DFT results

| compound | symmetry | case | theory | result |
|---|---|---|---|---|
| Ti3C2N | Immm | (010) surface | the study of adsorption in HSE06+D4 (starting from r2SCAN's structures) | adsorption energy of OH by HSE06+D4 -0.15 eV; adsorption energy of Cl by HSE06+D4 -0.89 eV; adsorption energy of Cl less that of OH by HSE06+D4 -0.74 eV |
| SrLaFeO4 | P4/nmm | (110) surface, slab: large | the study of adsorption in HSE06+D4 (starting from r2SCAN's structures) | adsorption energy of OH by HSE06+D4 0.04 eV |
| monoclinic AlNbO4 | - | (001)-oriented surface | the study of adsorption in HSE06+D4 (starting from r2SCAN's structures) | adsorption energy of OH by HSE06+D4 1.84 eV |
| YPd2Zn9 | I4_1/amd, #141 | (110)-oriented surface | the study of adsorption in HSE06+D4 (starting from r2SCAN's structures) | adsorption energy of OH by HSE06+D4 -1.38 eV; adsorption energy of Cl by HSE06+D4 -2.13 eV; adsorption energy of Cl less that of OH by HSE06+D4 -0.75 eV |
| InNbO4 | C2/m | (001) surface | the study of adsorption in HSE06+D4 (starting from r2SCAN's structures) | adsorption energy of OH by HSE06+D4 2.20 eV |
| MgZr(BO3)2 | R-3 | (01-12) surface, slab: large | the study of adsorption in HSE06+D4 (starting from r2SCAN's structures) | adsorption energy of OH by HSE06+D4 2.10 eV |
| murdochite-type Ni6MnO8 | - | (311)-oriented surface | the study of adsorption in HSE06+D4 (starting from r2SCAN's structures) | adsorption energy of OH by HSE06+D4 -0.44 eV |
| NbBO4 | I41/amd | (101) surface | the study of adsorption in HSE06+D4 (starting from r2SCAN's structures) | adsorption energy of OH by HSE06+D4 2.217 eV |